{"formula": "amorphous SiO2 with 4.1 OH per nm²", "case": "reaction C6H4N3* + H* → benzotriazole at a full inhibitor layer of benzotriazole (bound by benzotriazole + OH* → C6H4N3* + H2O; 2.1 per nm²), 1.45 nm² cell", "xc": "transition-state theory on HSE06-D3(BJ)//r2SCAN+rVV10", "remark": "r2SCAN+rVV10 missed its lab check on layers' densities and losses; one patch of a glass that a learned potential made; the saddle covers only part of the step; the slab has a lower form", "log10(r_net / s⁻¹) per site at 150 °C, competing reactions neglected": -15.7, "log10(r_net / s⁻¹) per site at 250 °C, competing reactions neglected": -9.3, "log10(r_net / s⁻¹) per site at 350 °C, competing reactions neglected": -4.9, "log10(r_net / s⁻¹) per site at 450 °C, competing reactions neglected": -1.8}
{"formula": "a-Si₃N₄ surface bearing 4.3 NH₂ groups and 4.3 NH groups per nm²", "case": "reaction N-H* + MoO2(acac)2 → N-MoO(OH)(acac)2* (MoO2(acac)2 = bis(acetylacetonato)dioxomolybdenum), 10 Pa gas pressure, 2.33 nm² cell", "xc": "transition-state theory on optB88-vdW//r2SCAN+rVV10", "remark": "r2SCAN+rVV10 missed its lab check on sticking probabilities; its edge-sharing tetrahedra may be unusually reactive; one patch of a glass that a learned potential made; the product can fall back, so it assumes a further step that takes 1 s; the slab has a lower form; with estimated vibrations", "log10(r_net / s⁻¹) per site at 150 °C, competing reactions neglected": -6.0, "log10(r_net / s⁻¹) per site at 250 °C, competing reactions neglected": -7.8, "log10(r_net / s⁻¹) per site at 350 °C, competing reactions neglected": -9.2, "log10(r_net / s⁻¹) per site at 450 °C, competing reactions neglected": -10.1}